crystal; symmetry; method; result
Pt3IrLa2Sb4; P-4m2, no. 115; r2SCAN meta-GGA; "unscreened Drude ħω_p 3.48 eV; lowest principal unscreened plasma frequency 2.73 eV; lowest plasmon energy 14.64 eV; fraction of incident sunlight absorbed by an opaque specimen 46 %; daylight transmission at 10 nm thickness 28 %; width of the hyperbolic frequency range 0.00 eV"
CoTe2; P-3m1; r²SCAN+rVV10; "unscreened Drude ħω_p 4.64 eV; lowest principal unscreened plasma frequency 3.41 eV; lowest plasmon energy 19.13 eV; fraction of incident sunlight absorbed by an opaque specimen 44 %; daylight transmission at 10 nm thickness 23 %; width of the hyperbolic frequency range 0.00 eV"
Zn2Pt3Ta; P4/mmm, no. 123; r2SCAN meta-GGA; "unscreened Drude ħω_p 5.94 eV; lowest principal unscreened plasma frequency 5.82 eV; lowest plasmon energy 19.09 eV; −Re(ε)/Im(ε) at a wavelength of 633 nm 0.25; fraction of incident sunlight absorbed by an opaque specimen 37 %; daylight transmission at 10 nm thickness 22 %"
Ca2MgZnBi4; I-4m2; r²SCAN+rVV10; "unscreened Drude ħω_p 4.30 eV; lowest principal unscreened plasma frequency 0.73 eV; lowest plasmon energy 13.18 eV; fraction of incident sunlight absorbed by an opaque specimen 48 %; daylight transmission at 10 nm thickness 29 %; width of the hyperbolic frequency range 1.08 eV"
ScRhPdSn; F-43m; r2SCAN meta-GGA; "unscreened Drude ħω_p 5.16 eV; lowest plasmon energy 13.45 eV; fraction of incident sunlight absorbed by an opaque specimen 48 %; daylight transmission at 10 nm thickness 38 %; average interband ε₂ between 800 and 2500 nm 15"
Al3Ga4InBa2; P-4m2, no. 115; r2SCAN meta-GGA; "unscreened Drude ħω_p 4.24 eV; lowest principal unscreened plasma frequency 2.29 eV; lowest plasmon energy 11.77 eV; fraction of incident sunlight absorbed by an opaque specimen 39 %; daylight transmission at 10 nm thickness 14 %; width of the hyperbolic frequency range 0.00 eV"
PdMo5Ta6; Immm, no. 71; r2SCAN meta-GGA; "unscreened Drude ħω_p 4.44 eV; lowest principal unscreened plasma frequency 4.19 eV; lowest plasmon energy 14.90 eV; −Re(ε)/Im(ε) at a wavelength of 633 nm 0.10; fraction of incident sunlight absorbed by an opaque specimen 36 %; daylight transmission at 10 nm thickness 16 %"
Rh2RuLa4; C2/m, no. 12; r2SCAN meta-GGA; "unscreened Drude ħω_p 2.70 eV; lowest principal unscreened plasma frequency 2.20 eV; lowest plasmon energy 11.37 eV; fraction of incident sunlight absorbed by an opaque specimen 45 %; daylight transmission at 10 nm thickness 20 %; width of the hyperbolic frequency range 0.00 eV"
Pt4PdMnAs; P4/mmm, no. 123; r2SCAN meta-GGA; "unscreened Drude ħω_p 5.19 eV; lowest principal unscreened plasma frequency 5.14 eV; lowest plasmon energy 21.38 eV; −Re(ε)/Im(ε) at a wavelength of 633 nm 0.13; fraction of incident sunlight absorbed by an opaque specimen 38 %; daylight transmission at 10 nm thickness 16 %"
VW2; I4/mmm; r2SCAN meta-GGA; "unscreened Drude ħω_p 6.87 eV; lowest principal unscreened plasma frequency 6.69 eV; lowest plasmon energy 15.79 eV; −Re(ε)/Im(ε) at a wavelength of 633 nm 0.04; fraction of incident sunlight absorbed by an opaque specimen 36 %; daylight transmission at 10 nm thickness 19 %"
SnAu2Lu2; P42/mnm, no. 136; r2SCAN meta-GGA; "unscreened Drude ħω_p 3.22 eV; lowest principal unscreened plasma frequency 2.82 eV; lowest plasmon energy 14.62 eV; −Re(ε)/Im(ε) at a wavelength of 633 nm 0.05; fraction of incident sunlight absorbed by an opaque specimen 36 %; daylight transmission at 10 nm thickness 18 %"
AlMn6Si; P4/mmm, no. 123; r2SCAN meta-GGA; "unscreened Drude ħω_p 3.27 eV; lowest principal unscreened plasma frequency 3.19 eV; lowest plasmon energy 18.93 eV; fraction of incident sunlight absorbed by an opaque specimen 46 %; daylight transmission at 10 nm thickness 21 %; width of the hyperbolic frequency range 0.00 eV"
HfNbCu2Si4; P4mm; r2SCAN meta-GGA; "unscreened Drude ħω_p 3.11 eV; lowest principal unscreened plasma frequency 1.68 eV; lowest plasmon energy 19.52 eV; fraction of incident sunlight absorbed by an opaque specimen 45 %; daylight transmission at 10 nm thickness 19 %; width of the hyperbolic frequency range 0.04 eV"
InPt9Mg2; P4/mmm, no. 123; r2SCAN meta-GGA; "unscreened Drude ħω_p 5.10 eV; lowest principal unscreened plasma frequency 4.22 eV; lowest plasmon energy 19.63 eV; fraction of incident sunlight absorbed by an opaque specimen 33 %; daylight transmission at 10 nm thickness 13 %; width of the hyperbolic frequency range 0.00 eV"
Au2Rh2La3Ge4; Immm, no. 71; r2SCAN meta-GGA; "unscreened Drude ħω_p 3.28 eV; lowest principal unscreened plasma frequency 2.90 eV; lowest plasmon energy 13.64 eV; fraction of incident sunlight absorbed by an opaque specimen 51 %; daylight transmission at 10 nm thickness 31 %; width of the hyperbolic frequency range 0.00 eV"
Mg4Sc; I4/m, no. 87; r2SCAN meta-GGA; "unscreened Drude ħω_p 4.63 eV; lowest plasmon energy 11.18 eV; −Re(ε)/Im(ε) at a wavelength of 633 nm 0.38; fraction of incident sunlight absorbed by an opaque specimen 30 %; daylight transmission at 10 nm thickness 23 %; width of the hyperbolic frequency range 0.00 eV"
RuTiHf2; P4/mmm, no. 123; r2SCAN meta-GGA; "unscreened Drude ħω_p 3.61 eV; lowest principal unscreened plasma frequency 2.98 eV; lowest plasmon energy 15.13 eV; fraction of incident sunlight absorbed by an opaque specimen 46 %; daylight transmission at 10 nm thickness 27 %; width of the hyperbolic frequency range 0.00 eV"
Al3Au2Y; C2/m, no. 12; r2SCAN meta-GGA; "unscreened Drude ħω_p 3.98 eV; lowest principal unscreened plasma frequency 2.99 eV; lowest plasmon energy 14.51 eV; −Re(ε)/Im(ε) at a wavelength of 633 nm 0.01; fraction of incident sunlight absorbed by an opaque specimen 39 %; daylight transmission at 10 nm thickness 24 %"
Zn5Cu; Pmma, no. 51; r2SCAN meta-GGA; "unscreened Drude ħω_p 8.09 eV; lowest principal unscreened plasma frequency 7.99 eV; lowest plasmon energy 12.34 eV; −Re(ε)/Im(ε) at a wavelength of 633 nm 0.08; fraction of incident sunlight absorbed by an opaque specimen 27 %; daylight transmission at 10 nm thickness 9 %"
AlZnBa; Cmcm, no. 63; r²SCAN+rVV10; "unscreened Drude ħω_p 3.80 eV; lowest principal unscreened plasma frequency 2.70 eV; lowest plasmon energy 9.60 eV; −Re(ε)/Im(ε) at a wavelength of 633 nm 0.25; fraction of incident sunlight absorbed by an opaque specimen 45 %; daylight transmission at 10 nm thickness 35 %"
CuMg3Sr; Pm-3m, no. 221; r2SCAN meta-GGA; "unscreened Drude ħω_p 4.49 eV; lowest plasmon energy 9.99 eV; −Re(ε)/Im(ε) at a wavelength of 633 nm 0.19; fraction of incident sunlight absorbed by an opaque specimen 40 %; daylight transmission at 10 nm thickness 23 %; average interband ε₂ between 800 and 2500 nm 18"
Al2ScY; P4/mmm, no. 123; r2SCAN meta-GGA; "unscreened Drude ħω_p 3.69 eV; lowest plasmon energy 14.04 eV; −Re(ε)/Im(ε) at a wavelength of 633 nm 0.07; fraction of incident sunlight absorbed by an opaque specimen 42 %; daylight transmission at 10 nm thickness 17 %; width of the hyperbolic frequency range 0.00 eV"
Zn4Pd3; Immm, no. 71; r2SCAN meta-GGA; "unscreened Drude ħω_p 6.84 eV; lowest principal unscreened plasma frequency 5.75 eV; −Re(ε)/Im(ε) at a wavelength of 633 nm 0.75; fraction of incident sunlight absorbed by an opaque specimen 29 %; daylight transmission at 10 nm thickness 35 %; width of the hyperbolic frequency range 0.00 eV"
Cd3Tb; P63/mmc, no. 194; r2SCAN meta-GGA; "unscreened Drude ħω_p 4.33 eV; lowest principal unscreened plasma frequency 4.19 eV; lowest plasmon energy 10.53 eV; −Re(ε)/Im(ε) at a wavelength of 633 nm 0.62; fraction of incident sunlight absorbed by an opaque specimen 34 %; daylight transmission at 10 nm thickness 30 %"
La8SbP3Te4; R-3m, no. 166; r²SCAN+rVV10; "unscreened Drude ħω_p 2.95 eV; lowest principal unscreened plasma frequency 2.43 eV; lowest plasmon energy 1.39 eV; optical transparency window width ΔE above the plasmon 0.00 eV; fraction of incident sunlight absorbed by an opaque specimen 65 %; daylight transmission at 10 nm thickness 59 %"
In3Zn2Sr; C2/m, no. 12; r2SCAN meta-GGA; "unscreened Drude ħω_p 4.31 eV; lowest principal unscreened plasma frequency 2.41 eV; lowest plasmon energy 11.16 eV; −Re(ε)/Im(ε) at a wavelength of 633 nm 0.35; fraction of incident sunlight absorbed by an opaque specimen 31 %; daylight transmission at 10 nm thickness 17 %"
GaRuTi; I4mm, no. 107; r2SCAN meta-GGA; "unscreened Drude ħω_p 2.42 eV; lowest principal unscreened plasma frequency 2.37 eV; lowest plasmon energy 19.08 eV; fraction of incident sunlight absorbed by an opaque specimen 50 %; daylight transmission at 10 nm thickness 20 %; width of the hyperbolic frequency range 0.00 eV"
Ga4In3MgSr2; P-4m2, no. 115; r2SCAN meta-GGA; "unscreened Drude ħω_p 4.23 eV; lowest principal unscreened plasma frequency 2.38 eV; lowest plasmon energy 11.85 eV; fraction of incident sunlight absorbed by an opaque specimen 40 %; daylight transmission at 10 nm thickness 17 %; width of the hyperbolic frequency range 0.00 eV"
Sr2Ag4Zn5; Fmmm; r2SCAN meta-GGA; "unscreened Drude ħω_p 5.15 eV; lowest principal unscreened plasma frequency 4.68 eV; lowest plasmon energy 8.78 eV; −Re(ε)/Im(ε) at a wavelength of 633 nm 0.77; fraction of incident sunlight absorbed by an opaque specimen 28 %; daylight transmission at 10 nm thickness 34 %"
Au6Ca2Si3; P-62m, no. 189; r2SCAN meta-GGA; "unscreened Drude ħω_p 4.32 eV; lowest principal unscreened plasma frequency 3.47 eV; lowest plasmon energy 11.72 eV; −Re(ε)/Im(ε) at a wavelength of 633 nm 0.36; fraction of incident sunlight absorbed by an opaque specimen 37 %; daylight transmission at 10 nm thickness 28 %"
ScTi2N3; Immm; r2SCAN meta-GGA; "unscreened Drude ħω_p 6.08 eV; lowest principal unscreened plasma frequency 5.30 eV; lowest plasmon energy 2.18 eV; optical transparency window width ΔE above the plasmon 0.00 eV; −Re(ε)/Im(ε) at a wavelength of 633 nm 2.3; fraction of incident sunlight absorbed by an opaque specimen 35 %"
AgTiZr2; P4/mmm, no. 123; r2SCAN meta-GGA; "unscreened Drude ħω_p 3.26 eV; lowest principal unscreened plasma frequency 2.43 eV; lowest plasmon energy 13.74 eV; −Re(ε)/Im(ε) at a wavelength of 633 nm 0.49; fraction of incident sunlight absorbed by an opaque specimen 36 %; daylight transmission at 10 nm thickness 21 %"